Calculated properties

[r2SCAN ΔSCF on r2SCAN+rVV10 geometries] β-Si3N4(0001) with 6.0 NH2 and 6.0 NH per nm², C atom (in C6H16HfN2; bonded to 2 H, N and C; one of 2 alike) of the adsorbed product of the step N-H* + N-Hf(NEtMe)3* → (N)2Hf(NEtMe)2* + HNEtMe (earlier: Hf(NEtMe)4 binds at N-H and loses NEtMe as HNEtMe), coverage 0.67 per nm² (remark: not checked against measurements; the product may have lower forms): C 1s binding energy shift relative to C bonded to 2 H, N and C in gas-phase Hf(NEtMe)4 = -1.42 eV, initial-state part of the C 1s shift (relative to C bonded to 2 H, N and C in gaseous Hf(NEtMe)4) = -0.55 eV, final-state (screening) part of the C 1s shift (relative to C bonded to 2 H, N and C in gaseous Hf(NEtMe)4) = -0.87 eV
[BEEF-vdW on rev-vdW-DF2 geometries] bare Cu(100), ordered monolayer of the thiol C2H6S (R-SH → RS* + ½ H2, R = ethyl), 4.51 molecules per nm², 2 per cell (remark: this kind of calculation missed its lab check; without the metal adatoms that real thiolates bind; such changes were mostly too negative): work function shift relative to the uncoated surface = -1.14 eV
[HSE06-D3(BJ)//r2SCAN+rVV10] 4H-SiC(0001) slab with one OH adsorbed on each top-layer Si atom, etch step (*C)3Si(OH) + HCl(g) → (*C)2SiCl(OH) + *CH (HCl breaking the Si-C back bond), simulation cell of 0.98 nm² (remark: r2SCAN+rVV10 missed its lab check on barriers; on the hexagonally stacked one of this polytype's two terraces): intrinsic activation barrier (referenced to the adsorbed reactants) = 3.90 eV, relative TS energy (separated reactants = 0) = 3.57 eV, reverse barrier = 0.82 eV
[harmonic transition-state theory on RPBE//rev-vdW-DF2] CH3CCCCH2* + O* -> CH3CCCCH* + OH* on Mo (110): log10 of the forward rate constant in s⁻¹ at 200 °C, per site at unit coverages = -0.5, log10 of the forward rate constant in s⁻¹ at 300 °C, per site at unit coverages = 1.8, log10 of the forward rate constant in s⁻¹ at 400 °C, per site at unit coverages = 3.5, log10 of the site-normalized backward rate constant in s⁻¹ at unit coverages, 300 °C = 6.7
[LAK + Boltzmann transport with a constant mean free path] alpha-ThSi2-type LaSi2, after r2SCAN structural relaxation (remark: the same calculation in r2SCAN missed its lab check): Hall carrier density at 295 K from the absolute value of the average Hall coefficient = 6.81 ×10²² cm⁻³, Hall-effect mobility at 295 K per nm of carrier mean free path = 0.624 cm² V⁻¹ s⁻¹
[a collision-limit estimate on ωB97M(2)//PBE0-D3(BJ)] gas-phase reaction TiH3 → TiH2 + H (remark: not checked against measurements): log10 of an upper bound on the high-pressure rate constant in s⁻¹ at 200 °C = -11.3, log10 of an upper bound on the high-pressure rate constant in s⁻¹ at 300 °C = -6.4, log10 of an upper bound on the high-pressure rate constant in s⁻¹ at 400 °C = -3.1
[B2GP-PLYP-D3(BJ)//ωB97X-D3(BJ)] gaseous ZrF3(NH2), name: amidotrifluorozirconium (remark: not checked against measurements): vertical IP = 10.55 eV, AIE = 9.79 eV, AEA = 0.22 eV, vertical electron detachment energy of the anion = 1.50 eV
[transition-state theory on rev-vdW-DF2//r2SCAN+rVV10 (no better than guessing on published processes)] clean Ru(0001) vs. a-Si3N4 bearing 4.3 NH2/nm² and 4.3 NH/nm², initial uptake of bis(ethylcyclopentadienyl)ruthenium after the inhibitor butanoic acid (100 Pa; a layer with a one-molecule gap in each cell wherever it stays), precursor supplied at 10 Pa (remark: this method missed its lab check on sticking probabilities; first steps on ideal surfaces, not a film's selectivity; one patch of a glass that a learned potential made; the slab has a lower form; this approach missed its lab check on selectivity; uptake on Ru(0001) is rough; uptake on Si3N4 may be too high): log10 of the uptake rate ratio of Ru(0001) to Si3N4 at 150 °C = 18.1
[PBEsol ΔSCF on r2SCAN+rVV10 geometries] hydroxylated (-111) surface of monoclinic HfO2 with 2.3 terminal and 2.3 bridging OH groups per nm², O atom (bonded to H and C; accepting an H bond from O) of intact adsorbed hexafluoroacetylacetone (enol), areal coverage of 0.76 per square nanometer (remark: not checked against measurements; at best metastable, as a reacted form is lower; a bond of the surface opens): core-level O 1s binding-energy shift (relative to O bonded to H and C in gaseous Hhfac) = -1.67 eV
[HSE06 hybrid DFT] an N vacancy near the interface of Si2N2O on Si(001), 4.3 Å into the amorphous Si2N2O from interface 1, total charge +1, reaction: among the atoms of the N vacancy + H2, a step that breaks Si-Si and H-H and forms N-Si, Si-H, Si-H and Si-H (remark: one path at one site in one model; the H2 is bound to the site; not checked against measurements): ΔE_rxn = -0.98 eV
[HSE06 on r2SCAN+rVV10 geometries] GaN:La (16.7 cat%), layered hexagonal structure with the layers fixed flat, epitaxially strained to the (0001) plane of the wurtzite phase at +2% biaxial strain, single Ga40La8N48 SQS (remark: this method missed its lab check): computed band gap Eg (counting any defect levels) = 2.3 eV
[DLPNO-CCSD(T)/CBS//B3LYP-D4 plus ωB97M-V/SMD solvation] Si-O bond breaking by HF(aq) plus H3O⁺(aq) in SiO2 modeled as a Si(OSiH3)2(OH)-OH cluster, reactants plus 3 explicit H2O, preformed etchant complex conc. 1 M, associative mechanism (remark: this method missed its lab check): relative Gibbs energy of the pre-reactive complex (25 °C, separated reactants as zero) = 25.4 kJ/mol, ΔG at 25 °C from the separated reactants to the first transition state (Si–F bond formation with hydrogen transfer) = 73.8 kJ/mol, ΔG(INT1, adduct) at 25 °C relative to separated reactants = 52.4 kJ/mol, relative free energy at 25 °C of the adduct formed as the second intermediate, with the sum of the isolated reactants set to zero = 39.1 kJ/mol, Gibbs free energy of the third intermediate (adduct) relative to the separated reactants at 25 °C = 39.5 kJ/mol, ΔG for forming the fourth intermediate, an adduct, from the isolated reactants at 25 °C = 21.6 kJ/mol
[r2SCAN meta-GGA] amorphous In-Zn-O with In:Zn = 5:1, In atom (bonded to 6 O; 3.99 Å from the defect) at an O vacancy holding one H (charge +1; as H on metal; the missing O was bonded to 4 In; nearest metals In at 2.2 Å, In at 2.3 Å, In at 2.5 Å, In at 2.7 Å and Zn at 2.9 Å) (remark: not checked against measurements; a learned potential made the glass; without the cell's charged background, about 0.2 eV higher per unit of positive charge; with the core hole its sign may differ): initial-state contribution to the In 1s binding energy shift from the average over In atoms in the defect-free film = 0.00 eV, initial-state indium 1s core-electron binding energy minus that of the same atom without the defect = -0.15 eV
[RPBE//rev-vdW-DF2] the reaction Ti(NH3)I4* → Ti(NH2)(HI)I3* on N/Ti-terminated TiN(100) (remark: further bonds break past the saddle; the top lies below the separated reactants or products): forward activation barrier from the adsorbed reactant = 1.32 eV
[RPBE] Σ61 (650)[001] symmetric tilt grain boundary in fcc Al (remark: not checked against measurements): ideal work of separation = 1.54 J m⁻²
[transition-state theory on rev-vdW-DF2 on r2SCAN+rVV10 geometries] BPSG oxide with atomic ratios B/Si = 3/14 and P/Si = 2/14 (simulation cell Si28B6P4O75), one H2 molecule (remark: not checked against measurements; the glass is a bond-switching model; uncertain by an order of magnitude or more; a real film may be far more permeable; in some cells one of the path's saddles is unconfirmed, so the barrier may be too low): dilute-gas permeability at 25 °C (log10 of the value in mol/(m s Pa), median of 5 cells) = -19.4, dilute-gas permeability at 200 °C (log10 of the value in mol/(m s Pa), median of 5 cells) = -16.9, dilute-gas permeability at 400 °C (log10 of the value in mol/(m s Pa), median of 5 cells) = -15.6, dilute-gas permeability at 900 °C (log10 of the value in mol/(m s Pa), median of 5 cells) = -14.2
[LAK on r2SCAN geometries] low-density amorphous InGaZnO4 (4.75 g/cm³), O atom (bonded to 1 In and 3 Zn; 2.89 Å from the defect) at interstitial H (charge -1; as a hydroxyl; nearest metals Zn at 2.4 Å, Zn at 2.4 Å, Zn at 2.5 Å, Zn at 2.5 Å and Ga at 2.6 Å) (remark: such values missed their lab check; a learned potential made the glass; it may ionize in a larger cell; metals trap two of the electrons, and in HSE06 such forms are almost never as stable as charge +1): ¹⁷O QCC (C_Q) = 0.90 MHz
[r2SCAN-D4//ωB97X-D3(BJ)] gas-phase dissociative electron attachment e⁻ + WCl5(NEtMe) → WCl4(NEtMe) + Cl⁻ (remark: not checked against measurements): minimum energy thermochemically required for the reaction at 0 K = -1.00 eV
[rev-vdW-DF2//r2SCAN+rVV10] amorphous SiO2 surface bearing 4.1 OH groups per nm², reaction Ru(C6H6)(chd) → Ru(C6H6)* + chd (Ru(C6H6)(chd) = (benzene)(1,3-cyclohexadiene)ruthenium) at a full inhibitor layer of acetic acid (bound by AcOH + OH* → C2H3O2* + H2O; 3.4 per nm²), A = 1.45 nm² per cell (remark: not checked against measurements; one patch of a glass that a learned potential made; the separated products may be too high; the slab has a lower form): reaction energy including product desorption, relative to the separated reactants = 2.74 eV
[r2SCAN meta-GGA] Cu2CaGe2 (#139) (remark: not checked against measurements): electron-phonon coupling constant λ = 0.308, λtr along the a axis = 0.316, transport EPC constant λtr (c axis) = 0.305, Allen-Dynes logarithmic average phonon frequency = 14.6 meV
[r2SCAN on r2SCAN+rVV10 geometries] bare Rh(111), C atom (in C10H10Co2O4; bonded to O and Co, and to 3 Rh of the surface) of reacted dicobalt hexacarbonyl tert-butylacetylene (split into C10H10Co2O4 (on Rh) and 2 × CO (on Rh)), coverage 1.01 per nm² (remark: other products may be lower): Bader atomic charge q(C) in the electronic ground state = 0.66 e, final-state partial charge on C from Bader analysis, including the charge of the core hole = -0.07 e, change in adsorbate Bader electron population from the ground state to the core-hole state (overestimates electron transfer) = 1.10
[CCSD(T)//ωB97X-D3(BJ)] the gas-phase dissociative ionization e⁻ + Ti(NMe2)(OH) → Ti(OH) + NMe2⁺ + 2 e⁻ (remark: not checked against measurements; a ground state's spin is unsure; the ion is taken intact, though it has a lower isomer): minimum energy thermochemically required for the reaction at 0 K = 12.84 eV
[r2SCAN+rVV10] P21/c HfO2 with 6.25% of the cations replaced by Sr, charge-balanced by O vacancies at 3.12% site concentration, polar-phase (001) in-plane lattice, ε∥ = 0%, this phase in its lowest-energy epitaxial orientation, single quasirandom Hf30Sr2O62 supercell: average Born effective charge of Sr = 2.63 e, average Born effective charge of Hf = 5.08 e, average Born effective charge of O = -2.54 e
[r2SCAN meta-GGA] cubic diamond (C), (As_C + V_C) complex, minimum-energy configuration at every charge state: relaxation volume for q = +1, EF at the VBM = 5.4 Å^3, relaxation volume (charge state +1, electron reservoir at the CBM) = 6.3 Å^3, formation energy shift per percent of tensile biaxial (001) strain, q = +1, at EF = EV = -274 meV/%, minimum ∂E_form/∂ε over orientations, uniaxial tension along [110] with lateral relaxation, charge state +1, Fermi level at Ev = -287 meV/%, maximum strain derivative of the defect formation energy over orientations, uniaxial tension along [110], charge state +1, Fermi level at the VBM = 17 meV/%